Simulation summary

| formula | symmetry | method | remark | m$_{e}$* [m₀] |
|---|---|---|---|---|
| Pb4HgS5 | R-3m | DFT (PBEsol) | doubtful | 0.17 |
| ScGa$_{2}$N$_{3}$ (scandium gallium nitride) | Imm2 | DFT (PBEsol) | - | 0.30 |
| Cs$_{4}$Au$_{2}$HCl | P2/m | HISS | doubtful | 0.54 |
| Bi$_{4}$TeSO$_{12}$ | C222 | DFT (PBEsol) | - | 0.65 |
| Ca$_{2}$CdS$_{3}$ (calcium cadmium sulfide) | Immm | DFT (r2SCAN) | - | 0.49 |
| KSnP (potassium tin phosphide) | R3m | HLE17 | - | 0.18 |
| MgGe$_{2}$Zn$_{4}$O$_{7}$ | R3m | DFT (PBEsol) | doubtful | 0.83 |
| Ti$_{2}$Pt$_{2}$GeSn | R3m | DFT-LDA | - | 0.55 |
| Mg$_{2}$CdZnSe$_{4}$ (magnesium cadmium zinc selenide) | Cm | EV93 | - | 0.20 |
| Ca$_{2}$ThTe$_{2}$S$_{2}$ | Cmmm | WC | - | 0.33 |
| half-Heusler HfPtPb | F-43m | DFT (PBEsol) | - | 0.71 |
| RbAgSi2 | P4/mmm | DFT (PBEsol) | - | 0.54 |
| Mg$_{2}$ZnSTe$_{2}$ | Imm2 | mBEEF | - | 0.24 |
| BeCdSSe | Pmm2 | TASK | - | 0.26 |
| zinc diphosphide | Pna2$_{1}$ | DFT (r2SCAN) | - | 0.49 |
| BaMgO$_{2}$ (barium magnesium oxide) | P4/nmm | DFT (PBEsol) | - | 0.51 |
| Ba2Zn2AsSbF2 | P4mm | hybrid DFT (HSE06) | - | 0.19 |
| LiCuInAlTe$_{2}$S$_{2}$ | P1 | DFT (r2SCAN) | - | 0.23 |
| Ga$_{2}$AlPAs$_{2}$ | P3m1 | hybrid DFT (HSE06) | doubtful | 0.35 |
| Sc$_{3}$InAlN$_{5}$ (scandium indium aluminum nitride) | I4mm | mTASK | - | 0.34 |
| Ca$_{4}$H$_{5}$F$_{3}$ | P-43m | DFT (PBEsol) | - | 1.40 |
| Na$_{2}$LiI$_{3}$Br$_{6}$ | C2/m | BLYP | - | 0.43 |
| CaNbVO$_{6}$ (calcium niobium vanadium oxide) | Cm | DFT (r2SCAN) | doubtful | 2.53 |
| LuGaSe$_{2}$ (lutetium gallium selenide) | Pm | hybrid DFT (HSE06) | - | 0.16 |